Simulation summary

* Hf3Si3N8 (No. 146): PBEsol hole conductivity effective mass (directional harmonic mean) 1.490 m0
* ordered Sc0.5Al0.5N (No. 141): revPBE (remark: doubtful: it includes the strain energy of another functional's geometry) energy difference ΔE with respect to the P3m1 phase 11.28 meV/atom
* ScPb2SbO6 (No. 123): MACE-MPA-0 (machine-learned potential) elastic constant C44 77.96 GPa, Voigt-Reuss-Hill Poisson ratio ν_VRH 0.265, polycrystalline longitudinal sound velocity 5.524 km/s, transverse elastic wave velocity in the polycrystal 3.122 km/s, Debye temperature from elastic constants 430.6 K
* Ti3Rh3Co2 (No. 55): PBE a 5.311 Å, unit-cell edge length b 10.26 Å, lattice parameter c 4.029 Å
* Rb4HgNi3F12 (No. 166): r²SCAN highest spin magnetic moment among all atomic sites 1.740 μ_B
* Cd2Mn2SeTe3 (No. 156), +0.5% [1-100] uniaxial strain: PBE total magnetic moment per atom 1.2 Bohr magnetons per atom
* ordered TlCl0.5Br0.5 (No. 123): LDA calculated E_gap 1.5 eV
* SrZn2Sb2 (No. 164), at p = 4 GPa: PBEsol relative volume variation -6.944 %
* gamma-Nb4N3 (I4/mmm): PBEsol average volume per atom 12 Å^3/atom
* RbMgInP2 (No. 115): PET-MAD-S 1.6 (machine-learned potential) average volume per atom 31 Å^3/atom
* orthorhombic Cu3AsS4, +1.6% (001) biaxial strain, out-of-plane dimension fixed: r²SCAN average nearest-neighbor distance ⟨dNN⟩ 2.272 Å, shortest S–X distance (X in the first shell) 2.251 Å, longest S bond length in the first coordination shell 2.337 Å
* KSrCO3F (No. 187), ε = +1.5% along [0001], all other strain components zero: r²SCAN (remark: without LO-TO splitting) highest phonon wavenumber at q = 0 (without LO–TO splitting) 1440 1/cm
* In2AlAs3 (No. 119), -3% [110] uniaxial strain: r²SCAN (remark: without LO-TO splitting) highest phonon wavenumber at q = 0 (without LO–TO splitting) 355 1/cm
* Sn2CSe6 (No. 21), at p = 4.5 GPa: PBE average volume per atom 30 Å^3/atom
* NiBi2SnO6 (No. 146): r²SCAN calculated E_gap 2.2 eV
* K2TaSbO6 (No. 225): PBE (remark: without LO-TO splitting) highest phonon wavenumber at q = 0 (without LO–TO splitting) 839 1/cm